Calculated properties

GdAt2Cl (space group C2/m) by r2SCAN+rVV10 → hole mass (at 2° from [101]) 0.50 m_e, hole mass (along b) 1.8 m_e, hole mass (at 3° from [10−1]) 2.0 m_e
O6SbScSr2 (space group I4/m) by DFT (r2SCAN) → hole mass (in the ab plane) 3.0 m_e, hole mass (along c) 1.2 m_e
F5ORuTl2 (space group I4mm) by DFT (r2SCAN) → hole mass (in the ab plane) 7.5 m_e, hole mass (along c) 3.2 m_e
ClFeLiMoO4 (space group P21/m) by r2SCAN+U → hole mass (along c) 3.5 m_e
palladium niobium iodide (PdNbI6) (space group C2/m) by r2SCAN+rVV10 → hole mass (at 17° from a) 2.3 m_e, hole mass (along b) 3.4 m_e, hole mass (at 17° from the normal to the ab plane) 4.8 m_e
ordered Na0.5Li0.5H (space group R-3m) by DFT (r2SCAN) → hole mass (in the ab plane) 1.2 m_e, hole mass (along c) 1.2 m_e
sodium thallium mercury fluoride (Na2TlHgF8) (space group P-1) by DFT (r2SCAN) → hole mass (at 6° from the normal to the bc plane) 37 m_e
sodium lithium actinium arsenide (NaLi2AcAs2) (space group P-3m1) by DFT (r2SCAN) → hole mass (in the ab plane) 1.3 m_e, hole mass (along c) 0.24 m_e
BO3RbSr (space group P63/mmc) by DFT (r2SCAN) → hole mass (in the ab plane) 1.7 m_e, hole mass (along c) 12 m_e
layered perovskite F4MgRb2 by DFT (r2SCAN) → hole mass (in the ab plane) 8.3 m_e, hole mass (along c) 28 m_e
CuNd3S7Si (space group P63) by DFT (r2SCAN) → hole mass (in the ab plane) 1.6 m_e, hole mass (along c) 6.1 m_e
thallium lead zinc fluoride (Tl2PbZnF6) (space group R-3) by DFT (r2SCAN) → hole mass (in the ab plane) 1.1 m_e, hole mass (along c) 1.5 m_e